Calculated properties

[r²SCAN+rVV10] ferroelectric orthorhombic (Pca2_1) Hf0.5Zr0.5O2(111) sandwiched between short-circuited Pt(111) electrodes, 4 cation planes thick, ordered alloy, fcc Pt strained to fit the film, abrupt single-domain model, polarization counted from cubic fluorite, at the interface that the polarization points toward (remark: not checked against measurements; an electrode reconstructed): areal density of contacts from the film's Zr to the electrode's Pt = 13.3 per nm², shortest length of contacts from the film's Zr to the electrode's Pt = 2.92 Å, mean length of contacts from the film's Zr to the electrode's Pt = 3.25 Å